Simulation summary

hR3-calcium disilicide; PBEsol; elastic Debye temperature 522.3 K
rhombohedral KS2Zr in R-3m; r2SCAN; elastic Debye temperature 383.8 K
hexagonal SeTeTlY in P-6m2; PBEsol; elastic Debye temperature 191.1 K
orthorhombic Al6Rh5Ru in Cmmm; PBEsol; elastic Debye temperature 546.5 K
monoclinic Ag7Bi3 in C2/m; PBEsol; elastic Debye temperature 146.5 K
orthorhombic Pb3Se2Te2Zn in Pmm2; r2SCAN; elastic Debye temperature 164.3 K
GaAlBSb3 in Cm; SevenNet-0 (machine-learned potential); elastic Debye temperature 211.9 K
B6NP5 in Pmm2; PET-MAD-S 1.6 (machine-learned potential); elastic Debye temperature 1003 K
cubic Cl6CsV in F-43m; SevenNet-0 (machine-learned potential); elastic Debye temperature 106.6 K
YAgAl in Imm2; PBEsol; elastic Debye temperature 326.0 K
trigonal CaSe3Sn2 in P-3m1; PBEsol; elastic Debye temperature 264.4 K
orthorhombic In2Ir2MgNiZr3 in Amm2; PBEsol; elastic Debye temperature 293.9 K